We ran RPBE//rev-vdW-DF2 on the reaction MoCp2Cl2* → MoCpCl2* + (Cp)* on Mo(110) precovered with 3.4 C2H5 per nm² (1.75 nm² cell) (remark: the clean surface's value is doubtful; the clean surface was searched harder than the layer; only an estimate, as no saddle converged) and found that its ΔETS relative to the clean surface (gas-phase reference for both) is 1.40 eV. We ran RPBE//rev-vdW-DF2 on the reaction Ru(dmbd)(CO)3* → Ru(CH3C(CH)C(CH2)CH3)(CO)3* + H* on Ru(0001) precovered with 7.5 CO per nm² (1.59 nm² cell, dmbd: 2,3-dimethylbutadiene) (remark: the barrier may be too high, as the path starts above the reactants' lowest state; only an estimate, as no saddle converged; it binds differently on the clean surface) and found that its ΔETS relative to the clean surface (gas-phase reference for both) is 2.67 eV.